Calculated properties

r2SCAN meta-GGA predicts that Ta substituting for Ti in ε-Ti2N (P42/mnm) (1 in 16) has a density of states within about 0.4 eV of the Fermi level of 0.459 states/eV per atom. WC predicts that an In substitutional on Zn (In(Zn)) (8-fold site) in CaCu2Zn9 (P6/mmm) (1/27 substitution) has a density of states within about 0.4 eV of the Fermi level of 0.250 states/eV per atom. optB86b-vdW gives the NbCu2(101) surface (I4/mmm) (10.5 Å thick) a work function of 4.61 eV. r2SCAN meta-GGA gives a Sn substitutional on In (Sn(In)) in AgZnIn (P3m1) (1/9 substitution) (remark: doubtful: the cells may differ in a second way, such as a distortion that only some of them made, so their differences needn't come from the stated change) a mean distance from the doped site to its 12 nearest neighbours of 3.103 Å. BEEF-vdW gives a (100) slab of TaW4Mo4 (thickness ≈ 10 Å, indices referred to the ordered cell) a density of states within about 0.2 eV of the Fermi level of 0.871 states/eV per atom. DFT (PBEsol) predicts that a neutral missing Cd atom (v(Cd)) (site 6 of 6) in Cd6HgTe7 (R3m) (42-site supercell, all Δμ = 0 relative to the elemental phases) has a defect formation energy of 2.31 eV. DFT (PBEsol) predicts that a neutral Ti interstitial in Ti4C2AsSe (P-6m2) (32-atom cell) has a density of states within about 0.4 eV of the Fermi level of 0.388 states/eV per atom. HSE06 hybrid DFT gives the (10-10) surface of NbNi2 (P63/mmc) (12.3 Å film) a work function of 4.10 eV. HSEsol predicts that the (100) surface of BaPt4Si4 (I4/m) (16.9 Å film) (remark: doubtful: it includes the strain energy of another functional's geometry) has a surface energy of 1.44 J/m². DFT (PBEsol) gives neutral Zr on the Pd site (Zr(Pd)) in Zr2Nb2Pd (I4/mmm) (supercell size: 25 atoms) a density of states within about 0.4 eV of the Fermi level of 1.055 states/eV per atom. rVV10 predicts that Ti4Co2Al5 (P2/m) has a volume of 15.5 Å³ per atom. HSE06 hybrid DFT gives the Hf2RuRh(110) surface (Fm-3m) (6.8 Å thick) a calculated band gap of 0.00 eV. vdW-DF3-opt2 predicts that the (100) surface of YCo2Si2 (I4/mmm) (7.7 Å film) has a work function of 4.50 eV. r2SCAN meta-GGA predicts that the (100) surface of CdSbP (C2) (6.6 Å film) has an electron affinity of 4.38 eV. MEAM (force field) gives FeCoNi4 (Pmm2) a lowest optical phonon at the zone centre (negative if imaginary) of 109.4 cm⁻¹. N12 gives a Bi substitutional on Te (Bi(Te)) (next to 4 Hg) in Hg2ZnTe3 (I-4m2) (1/15 substitution) a calculated gap between filled and empty levels of 0.000 eV. BEEF-vdW predicts that Ga4P2SbAs (Pm) has a volume of 24.0 Å³ per atom. HSE06 hybrid DFT gives the Ga5AlP4As2(010) surface (Cm) (5.8 Å thick) an electron affinity of 4.81 eV. DFT (PBEsol) predicts that a neutral missing Si atom (v(Si)) in Sn2GeSiO8 (P2/m) (supercell size: 48 atoms) (remark: doubtful: the moment doesn't fit the electron count, so bands are partly filled on this k-mesh) has a calculated widest gap near the Fermi level of 1.484 eV and a calculated gap between filled and empty levels of 0.000 eV. rVV10 gives a Te substitutional on Br (Te(Br)) in Ba2CN2Br2 (C2/m) (1/8 substitution) a calculated widest gap near the Fermi level of 2.614 eV and a calculated gap between filled and empty levels of 0.297 eV. r2SCAN meta-GGA predicts that the CdZnSSe(010) surface (Pm) (6.0 Å thick) has a mean distance to the nearest neighbour of 2.373 Å, a distance between the film's outermost nuclei of 4.317 Å and a shortest distance between two atoms of 2.246 Å. rVV10 predicts that a Se substitutional on Te (Se(Te)) in TeI4 (P-1) (1/6 substitution) has a substitution energy of 0.78 eV. HSE06+D3(BJ) predicts that Sb substituting for Te (next to 3 W) in WMoSe2Te2 (Pmm2) (1 in 8) (remark: doubtful: it includes the strain energy of another functional's geometry) has a substitution energy of 1.55 eV. r2SCAN meta-GGA predicts that Pt2CuGa (P4/mmm) has a density of states within about 0.4 eV of the Fermi level of 0.222 states/eV per atom. DFT (PBEsol) predicts that a neutral missing Al atom (v(Al)) (next to 6 Al and 6 Mo) in Nb3Mo3Al2C4 (P3m1) (48-site supercell, all Δμ = 0 relative to the elemental phases) has a defect formation energy of 1.88 eV. r2SCAN+rVV10 predicts that the (001) surface of BiMnO3 (Pnma) (5.4 Å film) has a net moment of 0.80 μB per atom. PET-OMat-S (machine-learned potential) predicts that neutral Hf on the Sr site (Hf(Sr)) in SrHfO3 (R-3c) (40-site supercell, all Δμ = 0 relative to the elemental phases) has a defect formation energy of 4.56 eV. HSE06 hybrid DFT gives the HfZr2SiC4(11-20) surface (P3m1) (8.6 Å thick) a calculated band gap of 1.33 eV. r2SCAN meta-GGA gives a Ga substitutional on Ti (Ga(Ti)) in Ti2Ag (I4/mmm) (1/18 substitution) a lattice constant a of 2.915 Å, a lattice constant c of 11.99 Å, a mean distance from the doped site to its 12 nearest neighbours of 2.864 Å and a change in volume per atom of -0.586 %. r2SCAN meta-GGA predicts that the (101) surface of MgGa2Te4 (I-42m) (10.7 Å film) has a surface energy of 0.33 J/m². HSE12s predicts that a neutral In vacancy in Zr3Co2In3 (P31m) (24-atom cell) has a density of states within about 0.4 eV of the Fermi level of 0.375 states/eV per atom. PET-OMAD-S (machine-learned potential) predicts that a neutral missing Si atom (v(Si)) in Nb4ZnSi (P4/mcc) (24-site supercell, all Δμ = 0 relative to the elemental phases) has a defect formation energy of 3.36 eV.